Computed values

w-BN, (11-20) surface, slab thickness = 7.7 Å
functional: PBE
electron affinity: 2.65 eV
lab value: BN (cubic, F-43m): electron affinity = -0.3 eV

ordered Hf₀.₅Ti₀.₅O₂ in P2₁/m, no. 11, (010) surface, slab thickness = 5.8 Å
functional: PBEsol
electron affinity: 3.50 eV